Simulation summary

## strained Si(001)-2x1:Cl (+3.0% in-plane, negative for compression), reaction H2(g) + Cl* → H* + HCl(g) (exchange with a surface group; the two bonds swap partners) at a surface Si atom, periodic surface cell, 2.51 nm²
ωB97M-V//r2SCAN+rVV10 with a CCSD(T) cluster correction results
remark: not checked against measurements
Ea (relative to the adsorbed state): 2.04 eV
transition-state energy relative to the separated reactants: 2.00 eV
reverse reaction barrier relative to the adsorbed product state: 1.43 eV

## α-cristobalite SiO₂(101) terminated by 4.9 non-geminal single silanol groups per nm², reaction O-HfI3* + NH3 → O-HfI2(NH2)* + HI (co-reactant's ligand exchange; following O-H* + HfI4 → O-HfI3* + HI; the grafted Hf is bonded to one O and one OH of the surface), periodic surface cell, 1.63 nm²
HSE06-D3(BJ)//r2SCAN+rVV10 results
remark: r2SCAN+rVV10 missed its lab check on barriers; a lower path may exist
Ea (relative to the adsorbed state): 1.87 eV
transition-state energy relative to the separated reactants: 0.67 eV
reverse reaction barrier relative to the adsorbed product state: 0.36 eV
overall activation energy, largest rise from any state to a later one, with desorption included: 2.15 eV